Task: estimate the DFT (PBEsol) result for Sn2Co3Se2 [#166].
Answer: ρ 8.472 g/cm³, mean NN distance 2.383 Å, lattice parameter a 5.346 Å, length of lattice vector c 13.60 Å and mean distance between the selenium site and the 3 closest atoms 2.253 Å

Q: What does DFT (PBEsol) give for Ta2NbN3 [Imm2] (Imm2 order with 42% unlike pairs)?
A: The ρ is 12.91 g/cm³, the mean NN distance is 2.211 Å, the lattice parameter a is 2.929 Å, the lattice constant b is 17.21 Å and the length of lattice vector c is 5.073 Å.

Task: estimate the r2SCAN+D3(BJ) result for H [Cmmm].
Answer: ρ 0.123 g/cm³, mean NN distance 0.741 Å, distance from hydrogen to the closest atom in its first coordination shell 0.741 Å and maximum first-shell bond length around hydrogen 0.741 Å
Experimentally, H2 (solid, P63/mmc) has a density of 89 kg/m³ (solid just below freezing point).

Q: What does r2SCAN+D3(BJ) give for NbNBr [#31]?
A: The ρ is 4.852 g/cm³, the mean NN distance is 2.130 Å, the lattice parameter a is 3.241 Å, the lattice constant b is 7.959 Å, the length of lattice vector c is 4.958 Å and the mean distance between the bromine site and the 2 closest atoms is 2.657 Å.

Q: What does DFT (PBEsol) give for Pd2BaAs2 [#139] (initial symmetry C2/m)?
A: The ρ is 8.127 g/cm³, the mean NN distance is 2.721 Å, the lattice parameter a is 4.455 Å, the length of lattice vector c is 20.59 Å and the minimum distance from Pd to any other atom is 2.523 Å.
Experiment gives it a = 4.487, c = 20.635 Å (second tetragonal structure, I4/mmm, single crystal).

Q: What does rev-vdW-DF2 give for InGaSe2 [I4cm]?
A: The ρ is 5.492 g/cm³, the mean NN distance is 2.591 Å, the lattice parameter a is 8.213 Å, the length of lattice vector c is 6.141 Å and the minimum distance from Ga to any other atom is 2.431 Å.

Q: What does DFT (PBEsol) give for HfTiN2 [P4/mmm]?
A: The ρ is 10.11 g/cm³, the mean NN distance is 2.181 Å, the lattice parameter a is 3.096 Å, the length of lattice vector c is 4.361 Å and the mean distance between the titanium site and the 6 closest atoms is 2.186 Å.

Task: estimate the DFT (LDA) result for ZnAu [#166].
Answer: ρ 14.32 g/cm³, mean NN distance 2.700 Å, lattice parameter a 2.871 Å, length of lattice vector c 12.79 Å and mean distance between the gold site and the 12 closest atoms 2.785 Å

Task: estimate the DFT (PBEsol) result for NbHfN2 [#123].
Answer: ρ 11.37 g/cm³, mean NN distance 2.218 Å, lattice parameter a 3.137 Å, length of lattice vector c 4.444 Å and mean distance between the niobium site and the 6 closest atoms 2.219 Å

Task: estimate the DFT (LDA) result for fluorite-type CoSi2 [#225] (-3% uniaxial strain parallel to [110]).
Answer: ρ 5.255 g/cm³, mean NN distance 2.271 Å, distance from cobalt to the closest atom in its first coordination shell 2.271 Å, maximum first-shell bond length around cobalt 2.286 Å and avg. transverse strain εT 1.122 %
Experimentally, unstrained CoSi2 (Fm-3m) has a density of 4.9 g/cm³ (300 K).

Q: What does DFT (PBEsol) give for C15 Pt2Sr?
A: The ρ is 13.60 g/cm³, the mean NN distance is 2.900 Å, the lattice parameter a is 7.757 Å and the mean distance between the strontium site and the 16 closest atoms is 3.251 Å.
When Pt2Sr (Fd-3m) is measured, the density is 13.65 g/cm³ (Cu2Mg type (C15)) and a = 7.777 Å (C15 Cu2Mg type).

Q: What does DFT (PBEsol) give for ordered Mg0.25Cd0.5Zn0.25Te [#156]?
A: The ρ is 5.310 g/cm³, the mean NN distance is 2.731 Å, the lattice parameter a is 4.488 Å, the length of lattice vector c is 14.79 Å and the mean distance between the tellurium site and the 4 closest atoms is 2.758 Å.

Q: What does DFT (PBE) give for ordered CaZr0.5Ti0.5O3 [#38]?
A: The ρ is 3.763 g/cm³, the mean NN distance is 2.004 Å, the lattice parameter a is 3.869 Å, the lattice constant b is 7.765 Å, the length of lattice vector c is 9.260 Å and the mean distance between the calcium site and the 12 closest atoms is 2.861 Å.

Task: estimate the DFT (r2SCAN) result for SnSi2 [#139].
Answer: ρ 4.871 g/cm³, mean NN distance 2.605 Å, lattice parameter a 3.405 Å, length of lattice vector c 10.28 Å and minimum distance from Sn to any other atom 2.861 Å

Q: What does PBE+D3(BJ) give for ZrSe2 [#164]?
A: The ρ is 5.662 g/cm³, the mean NN distance is 2.686 Å, the lattice parameter a is 3.739 Å, the length of lattice vector c is 6.036 Å and the mean distance between the zirconium site and the 6 closest atoms is 2.686 Å.
Measurements on ZrSe2 (P-3m1) find a density of 5.47 g/cm³ and a = 3.771, c = 6.129 Å.

Task: estimate the DFT (PBEsol) result for Al2Sc2YN5 [#166].
Answer: ρ 4.729 g/cm³, mean NN distance 2.171 Å, lattice parameter a 3.123 Å, length of lattice vector c 37.77 Å and mean distance between the aluminum site and the 6 closest atoms 2.123 Å

Task: estimate the DFT (PBE) result for LaSi2TaO8 [#119].
Answer: ρ 5.776 g/cm³, mean NN distance 1.755 Å, lattice parameter a 6.932 Å, length of lattice vector c 6.031 Å and mean distance between the lanthanum site and the 8 closest atoms 2.405 Å

Task: estimate the DFT (PBEsol) result for WO2 [#205].
Answer: ρ 11.73 g/cm³, mean NN distance 2.030 Å, lattice parameter a 4.963 Å and mean distance between the tungsten site and the 6 closest atoms 2.030 Å
Measurements on WO2 (P21/c) find a density of 10.8 g/cm³.

Q: What does DFT (PBE) give for TeSeMoO9 [#38]?
A: The ρ is 4.613 g/cm³, the mean NN distance is 1.860 Å, the lattice parameter a is 3.794 Å, the lattice constant b is 5.322 Å, the length of lattice vector c is 15.92 Å and the mean distance between the selenium site and the 6 closest atoms is 1.851 Å.

Task: estimate the DFT (PBE) result for La2SSe2 [P-6m2].
Answer: ρ 4.425 g/cm³, mean NN distance 2.923 Å, lattice parameter a 4.635 Å, length of lattice vector c 9.437 Å and average first-shell bond length around the La site 2.991 Å

Task: estimate the DFT (PBE) result for MnTiN [#119].
Answer: ρ 5.556 g/cm³, mean NN distance 2.006 Å, lattice parameter a 4.069 Å, length of lattice vector c 8.432 Å and mean distance between the titanium site and the 3 closest atoms 2.020 Å

Task: estimate the DFT (PBEsol) result for SnZnO2 [#107].
Answer: ρ 5.630 g/cm³, mean NN distance 2.091 Å, lattice parameter a 3.792 Å, length of lattice vector c 8.866 Å and mean distance between the zinc site and the 4 closest atoms 2.076 Å

Task: estimate the DFT (PBE) result for Ag [Im-3m].
Answer: ρ 9.939 g/cm³, mean NN distance 2.861 Å, lattice parameter a 3.303 Å and mean distance between the silver site and the 8 closest atoms 2.861 Å
In the lab, Ag (Fm-3m) shows a density of 10490 kg/m³ (>99% pure).

Q: What does DFT (PBE) give for NiMnPI [#156]?
A: The ρ is 6.114 g/cm³, the mean NN distance is 2.473 Å, the lattice parameter a is 3.612 Å, the length of lattice vector c is 6.525 Å and the mean distance between the nickel site and the 4 closest atoms is 2.335 Å.